Computed values

formula & space group & method & bulk modulus K [GPa] \\
\hline
Ba2Nb4O7 & I4/mmm, tetragonal & r2SCAN meta-GGA & 86 \\
BiZr3N2 & P63/mmc & r2SCAN meta-GGA & 163 \\
Cs2Se15Zr10 & P321, trigonal & r2SCAN meta-GGA & 52 \\
Co5Ga6Mn & Immm, orthorhombic & r2SCAN meta-GGA & 165 \\